{"compound": "diamond-cubic Ge", "system": "Sb–vacancy pair (SbGe–VGe), experimental lattice parameters, q = -2, S = 1/2, approximately Cs symmetry", "method": "DD-PBE0 on HSE06 geometries", "remark": "probably depends on the cell's size", "total spin population on the Ge atoms [electrons]": 0.99, "total spin population on the Sb atoms [electrons]": 0.01}
{"compound": "α-quartz SiO2", "space_group": "P3221", "system": "Ge on Si's site next to S on O's site, charge -1, spin 1/2, about C1 symmetry", "method": "HSE06 hybrid DFT", "remark": "a lower, rearranged state exists", "total spin population on the Ge atoms [electrons]": 0.40, "total spin population on the O atoms [electrons]": 0.28, "total spin population on the S atoms [electrons]": 0.31, "total spin population on the Si atoms [electrons]": 0.02}
{"compound": "zinc-blende SiGe", "space_group": "F-43m", "system": "S on Si's site, an ordered alloy, charge +1, spin 1/2, about Td symmetry", "method": "HSE06 hybrid DFT", "total spin population on the Ge atoms [electrons]": 0.69, "total spin population on the S atoms [electrons]": 0.04, "total spin population on the Si atoms [electrons]": 0.26}
{"compound": "rutile GeO2", "system": "Pd at the Ge position (PdGe), -1 charge state, S = 1/2, approximate C2h symmetry", "method": "r2SCAN on HSE06 geometries", "total spin population on the Ge atoms [electrons]": 0.03, "total spin population on the O atoms [electrons]": 0.32, "total spin population on the Pd atoms [electrons]": 0.66}